HSE12+SOC predicts that triclinic BaCuN [P1̄] has a theoretical widest gap near the Fermi level of 0.970 eV and a theoretical gap between filled and empty levels of 0.970 eV.
SCAN predicts that neutral V_Ga (site 2 of 3) in monoclinic ordered In₀.₅Ga₀.₅P₀.₅As₀.₅ [Pm] (simulation box of 24 atoms) has a theoretical widest gap near the Fermi level of 0.433 eV and a theoretical gap between filled and empty levels of 0.000 eV.
HISS predicts that tetragonal BeCN₂ [I4̄2d] has a theoretical widest gap near the Fermi level of 6.471 eV and a theoretical gap between filled and empty levels of 6.471 eV.
HSE06 gives Sb substituting for Te (site 3 of 3) in Pb4SeTe3 [R-3m] (5.56% Sb) a theoretical widest gap near the Fermi level of 0.684 eV and a theoretical gap between filled and empty levels of 0.000 eV.
optPBE-vdW gives trigonal La₂H₂Cl₃I [P3m1] a theoretical widest gap near the Fermi level of 2.984 eV and a theoretical gap between filled and empty levels of 2.984 eV.
DD-RSH-CAM gives neutral Iᵢ in hexagonal SrHOI [P6₃mc] (simulation box of 32 atoms) a theoretical widest gap near the Fermi level of 3.332 eV, a theoretical gap between filled and empty levels of 2.589 eV, a net spin moment of the cell of 1 μB and a largest spin moment on one atom of 0.390 μB.
r2SCAN predicts that Zn_Cd (site 1 of 3) in trigonal ordered Mg₀.₂₅Cd₀.₇₅S [P3m1] (1 in every 12 substituted) has a theoretical widest gap near the Fermi level of 1.992 eV and a theoretical gap between filled and empty levels of 1.992 eV.
HSE06 predicts that neutral V_Hf (site 1 of 4) in a sheet of ordered Hf₀.₈Ti₀.₂S₀.₂Se₁.₈ (simulation box of 30 atoms) (remark: doubtful: the moment doesn't fit the electron count, so bands are partly filled on this k-mesh) has a theoretical widest gap near the Fermi level of 0.546 eV, a theoretical gap between filled and empty levels of 0.000 eV, a net spin moment of the cell of 1 μB and a largest spin moment on one atom of 0.470 μB.